1. YCd3 (Fm-3m): r2SCAN meta-GGA interband ε2 (3 eV) 16, interband ε2 (5 eV) 5.4
2. LaYInGa (P4mm): r2SCAN meta-GGA interband ε2 (3 eV) 11, interband ε2 (5 eV) 5.2
3. LaMg$_{2}$Cu$_{2}$ (C2/m): r2SCAN meta-GGA interband ε2 (0.5 eV) 88, interband ε2 (0.75 eV) 48, interband ε2 (1 eV) 39, interband ε2 (1.25 eV) 32, interband ε2 (1.5 eV) 20, interband ε2 (2 eV) 15
4. HfZrMoZn (P4mm): r2SCAN meta-GGA interband ε2 (0.5 eV) 77, interband ε2 (0.75 eV) 44, interband ε2 (1 eV) 24, interband ε2 (1.25 eV) 20, interband ε2 (1.5 eV) 16, interband ε2 (2 eV) 17
5. SrCuAs2 (Cmcm): r2SCAN meta-GGA interband ε2 (3 eV) 8.0, interband ε2 (5 eV) 7.9
6. Mg₂Ni₅ZnB₂ (magnesium nickel zinc boride) (P4/mbm, #127): r2SCAN meta-GGA interband ε2 (3 eV) 7.6, interband ε2 (5 eV) 8.3
7. GdRu$_{2}$SiC (Cmcm): r2SCAN meta-GGA interband ε2 (3 eV) 15, interband ε2 (5 eV) 9.0
8. SrMg$_{2}$Ge (P4/nmm): r2SCAN meta-GGA interband ε2 (3 eV) 10, interband ε2 (5 eV) 4.3
9. Nb$_{3}$CrMn$_{2}$ (P4/mmm): r2SCAN meta-GGA interband ε2 (0.5 eV) 25, interband ε2 (0.75 eV) 25, interband ε2 (1 eV) 30, interband ε2 (1.25 eV) 29, interband ε2 (1.5 eV) 30, interband ε2 (2 eV) 35
10. Y$_{3}$Pt$_{2}$Ge$_{3}$ (Cmcm): r2SCAN meta-GGA interband ε2 (3 eV) 12, interband ε2 (5 eV) 9.2
11. Ba2Au2Ga (C2/m): r2SCAN meta-GGA interband ε2 (0.5 eV) 66, interband ε2 (0.75 eV) 43, interband ε2 (1 eV) 34, interband ε2 (1.25 eV) 25, interband ε2 (1.5 eV) 20, interband ε2 (2 eV) 11
12. Cu$_{2}$TiS$_{4}$ (Imma): r2SCAN meta-GGA interband ε2 (0.5 eV) 30, interband ε2 (0.75 eV) 30, interband ε2 (1 eV) 34, interband ε2 (1.25 eV) 21, interband ε2 (1.5 eV) 12, interband ε2 (2 eV) 12